| compound | space group | functional | formation energy [eV atom⁻¹] |
|---|---|---|---|
| Sn<sub>6</sub>Au<sub>5</sub>Ni | R-3 | r2SCAN+rVV10 | -0.15 |